Simulation summary

| crystal | symmetry | theory | electron effective mass [m_e] |
|---|---|---|---|
| Al2TeSe4 | I4/m | r²SCAN+D3(BJ) | 0.80 |